HSEsol gives AgMg2AlTe4 (I-42m, no. 121) (under 1.5 GPa pressure) a lowest zone-center optical phonon frequency (negative if imaginary) of 35.93 cm^-1.

AM05 predicts that Ca3SnGe2Te6 (P1, no. 1) (remark: doubtful: it includes the strain energy of another functional's geometry) has a mixing enthalpy with respect to Pm CaGeTe2 and Pm CaSnTe2 of 0.882 meV per atom.